Simulation summary

substitutional Mn (Si site) at the (111) twin boundary of NiSi in the MnP structure, solute coverage 0.88 atoms/nm² by DFT-PBEsol (remark: not checked against measurements; the solute's site lies off the boundary plane) => segregation energy relative to the equivalent site in bulk NiSi (negative if bound), most stable site -0.07 eV
amorphous In-Zn oxide (In:Zn = 1:5), Zn atom (with a share of the trapped electrons; neighbours O at 1.96 and 2.02 Å; H at 1.76 Å; nearest metal Zn at 2.51 Å; 1.71 Å from the defect) at an O vacancy with one H 2.7 Å away (charge -1; as H on metal; the missing O was bonded to 4 Zn; the metals nearest to the vacant site are Zn at 1.6 Å, Zn at 1.7 Å, Zn at 1.7 Å, Zn at 2.8 Å and Zn at 3.1 Å) by HSE06 ΔSCF on r²SCAN geometries (remark: not checked against measurements; a learned potential made the glass; metals trap two of the electrons, and in HSE06 such forms are almost never as stable as charge +1; without the cell's charged background, about 0.2 eV higher per unit of positive charge) => Zn 2p core-level shift (CLS) from the mean Zn binding energy in the pristine film 0.43 eV